Simulation summary

r2SCAN+rVV10 predicts that TlOCl (Pmmn, orthorhombic) has an in-plane m_e* of 0.26 m0, an electron density-of-states effective mass of 0.28 m0, an effective density of states in the conduction band at 300 K of 3.7e+18 cm^-3, a CB1–CB2 separation of 2.37 eV, an effective mass (holes) of 2.1 m0 and an effective hole mass in the layer plane of 1.5 m0. r2SCAN meta-GGA gives La2Cu2In (Cmmm, orthorhombic) an unscreened intraband plasma energy of 3.89 eV, a lowest principal unscreened plasma frequency of 3.02 eV, a lowest plasmon excitation energy of 10.59 eV, a localized surface plasmon resonance quality factor −ε_1/ε_2 at 633 nm of 0.17, a solar absorptivity of the opaque material of 40 % and a daylight transmittance of a 10 nm film of 28 %. r2SCAN meta-GGA predicts that CaIn2S4 (Cccm) has a splitting of the top two valence bands of 0.00 eV. r2SCAN+rVV10 predicts that C14H14CdN2O5S2 (C2/c, monoclinic) has an electron occupation of the 2p subshell per nitrogen atom of 3.7, a centroid of the occupied N 2p PDOS (E_VBM = 0) of -4.39 eV, an electron occupation of the 1s subshell per hydrogen atom of 0.6, a centroid of the occupied H 1s PDOS (E_VBM = 0) of -5.98 eV, an electron occupation of the 4d subshell per cadmium atom of 10 and a centroid of the occupied Cd 4d PDOS (E_VBM = 0) of -6.23 eV. r2SCAN meta-GGA predicts that Cm2Ni2Cu (Immm, orthorhombic) has a Cm-6d N(E_F) in states per eV per Cm atom of 0.63, a Cm-5f N(E_F) in states per eV per Cm atom of 0.076, a Ni 3d projected DOS at the Fermi level (states/eV per Ni atom) of 0.33 and a Cu 3d projected DOS at the Fermi level (states/eV per Cu atom) of 0.083. r2SCAN meta-GGA predicts that Hg4CdF12 (I4/mmm) has a Hg 5d projected DOS at the Fermi level (states/eV per Hg atom) of 0.46, a Cd 4d projected DOS at the Fermi level (states/eV per Cd atom) of 0.003 and a F 2p projected DOS at the Fermi level (states/eV per F atom) of 0.28. r2SCAN meta-GGA gives ordered Zr0.5Ti0.5Ni (Amm2, orthorhombic) an interband contribution to ε_2 at 3 eV of 18 and an interband contribution to ε_2 at 5 eV of 9.0. r2SCAN meta-GGA predicts that MgRhCuIn (Pmmm) has an unscreened intraband plasma energy of 6.12 eV, a lowest principal unscreened plasma frequency of 5.23 eV, a lowest plasmon excitation energy of 12.87 eV, a localized surface plasmon resonance quality factor −ε_1/ε_2 at 633 nm of 0.11, a solar absorptivity of the opaque material of 37 % and a daylight transmittance of a 10 nm film of 38 %.